Simulation summary

the gas-phase oxidative addition Ir(EtCp) + H2O → IrH(EtCp)(OH) | r2SCAN-D4//ωB97X-D3(BJ) (remark: the same calculation in ωB97M-V missed its lab check on activation energies; strong spin-orbit coupling is left out) | activation enthalpy ΔH‡ at 298 K for the triplet pathway from isolated reactants -59.5 kJ/mol
clean TiN(100) surface after uptake of 1.4 F atoms/nm², in-plane supercell area: 0.71 nm2 | r2SCAN+rVV10 | average Bader charge on added F atoms coordinated to 1 Ti -0.69 e | mean F-Ti bond distance for added F coordinated to 1 Ti 1.814 Å
12.5 cat.% La-doped tetragonal (P42/nmc) ZrO₂ with charge-compensating vacancies on 3.12% of the oxygen sites and the dopants filling consecutive cation planes perpendicular to the c axis of the polar phase, fully relaxed Zr₂₈La₄O₆₂ supercell | HSE06 (remark: not checked against measurements; the tetragonal cell is distorted, and is tetragonal only on average) | direction-averaged optical permittivity 4.61
low-density non-crystalline InGaZnO₄ (mass density 5.53 g/cm³), O atom (bonded to 1 In, 1 Ga and 2 Zn at 1.84 to 2.47 Å), non-defective cell, melt-quench realization 2 | r2SCAN with semicore states (remark: such values missed their lab check; a learned potential made the glass) | C_Q(¹⁷O) 3.57 MHz